Calculated properties

Si(001) with an overlayer of Si4O5N2, added O atom (bonded to 2 Si at 1.59 to 1.78 Å with an angle of 134°; 0.5 Å into the amorphous Si4O5N2 from the interface) at a Si dangling bond (backed by three Si, a model of the Pb1 centre) with added O (charge -1; 0.2 Å into the Si from the interface) in a stack by PBEsol ΔSCF on HSE06 geometries (remark: atoms' shifts narrowly missed their lab check; one small model of the interface) → core-level O 1s binding-energy shift (relative to the mean line inside the amorphous Si4O5N2 without the defect) -2.93 eV, initial-state part of the O 1s shift (relative to the mean line inside the amorphous Si4O5N2 without the defect) -1.92 eV, final-state (screening) part of the O 1s shift (relative to the mean line inside the amorphous Si4O5N2 without the defect) -1.01 eV
gas-phase dissociative electron attachment e⁻ + Cu(nacnac)(C2H4) → Cu(C2H4)⁻ (as loosely held pieces) + nacnac, nacnac: N,N'-dimethyl-2,4-pentanediiminato by PBE0-D3(BJ)//ωB97X-D3(BJ) (remark: not checked against measurements) → thermochemical threshold energy at 0 K 3.61 eV
the gas-phase ligand exchange SnCl2 + SiF4 → SnClF + SiClF3 by ωB97M-V//ωB97X-D3(BJ) (remark: not checked against measurements) → transition-state enthalpy at 298 K (relative to the separated reactants, singlet path, step 1 of 2) 47.4 kJ/mol
the gas-phase dissociative electron attachment e⁻ + MgCp(iPr) → MgCp⁻ + iPr by r2SCAN-D4//ωB97X-D3(BJ) (remark: not checked against measurements) → thermochemical threshold energy at 0 K 1.14 eV
N on O's site in a stack of amorphous HfO2 between Pt(111) electrodes, 8.9 Å from the electrode's outer plane at interface 1, in the amorphous HfO2, at a site bonded to 4 Hf, 9.9×10¹³ per cm² by r2SCAN (remark: one site in one model; includes a wider rearrangement of the stack; not checked against measurements) → formation energy at the electrode's Fermi level (against N2 molecules and O2 molecules) 4.63 eV
amorphous CaMgSi2O6 network, reaction Ca-O + NH3 → Ca-NH2 + H-O of one molecule with one Ca-O bond, one representative site: d(Ca–O) = 2.41 Å, attacked Ca neighbors 7 O, leaving O neighbors 1 Si + 3 Ca, ∠Ca–O–X = 98°, 101°, 161° from this bond by PBE0-D3(BJ) on r2SCAN+rVV10 geometries (remark: a learned potential made the glass) → computed gap of the cell at Γ (before the molecule comes) 6.69 eV, computed gap of the cell at Γ (with the molecule beside it, before it reacts) 6.66 eV
surface reaction N2O(ads) → NO(ads) + N(ads) on Cp-covered Ir(111) (1.9 Cp nm⁻²), A = 1.61 nm² by r2SCAN+rVV10//rev-vdW-DF2 (remark: the same calculation in rev-vdW-DF2 missed its lab check on clean surfaces' barriers; the layer has a lower arrangement that the search missed; the barrier may be too high, as the path starts above the reactants' lowest state; counts from the reactant's rearranged layer; the top may be too high, as its layer is in a higher form than the reactant's) → reverse activation barrier from the separately adsorbed products 1.92 eV, energy of the transition state relative to the gas-phase reactant -0.23 eV
hafnium zirconate (space group Pc), Y substitutional on Zr (Y_Zr), polar orthorhombic phase, Hf and Zr in alternate (001) planes, charge +1, spin 1, about C1 symmetry, nucleus: Zr with 7 O at 2.08 to 2.19 Å, 2.13 Å from the atom with the most spin by DD-PBE0 on HSE06 geometries (remark: a lower, rearranged state exists) → quadrupole coupling eQVzz/h of ⁹¹Zr 11.6 MHz, net spin on the atom (in its Voronoi cell) -0.021 electrons
wurtzite GaN (space group P63mc), Os on Ga's site, charge 0, spin 1/2, about Cs symmetry, nucleus: N with 3 Ga at 1.92 to 1.96 Å and 1 Os at 2.05 Å, 2.05 Å from the atom with the most spin, mean of 2 alike by r2SCAN on HSE06 geometries (remark: in a test radical the isotropic part was over 25% off the all-electron value) → isotropic ¹⁴N hyperfine coupling a 14.9 MHz, axial ¹⁴N hyperfine coupling b (A∥ = a + 2b) 3.09 MHz
a-GaZnO (Ga:Zn = 2:1), 10 O atoms (those within 4 Å of the defect) at an O vacancy (charge +2; the missing O was bonded to 2 Ga and 1 Zn; nearest metals Ga at 2.0 Å, Ga at 2.4 Å, Zn at 2.9 Å, Ga at 3.0 Å and Zn at 3.7 Å) by r2SCAN (remark: not checked against measurements; a learned potential made the glass; includes a lasting rearrangement of the glass; without the cell's charged background, about 0.2 eV higher per unit of positive charge) → mean initial-state O 1s binding-energy shift (relative to the same atoms without the defect) 0.27 eV
hydrogenated a-SiC containing 42 atom % H (Si40C44H60 supercell), reaction Si-C + H2S → Si-SH + H-C of one molecule with one Si-C bond, low-product bond of 1.89 Å, the attacked Si in 4-fold C coordination, the leaving C linked to 1 H and 3 Si at 84°, 113° and 116° to the bond by r2SCAN on r2SCAN+rVV10 geometries (remark: not checked against measurements; the glass is a bond-switching model) → energy of the molecule beside the bond before it reacts (relative to the free gas and the empty glass) 0.52 eV
antipolar orthorhombic (Pbca) HfO2 with Er on 6.25% of the cation sites and compensating vacancies on 1.56% of the O sites, clamped to the polar phase's (111) plane at -2% biaxial strain, in its own lowest orientation, one quasi-random Hf30Er2O63 cell by LDA (remark: not checked against measurements; 4f levels left out) → computed band gap (counting any defect levels) 3.8 eV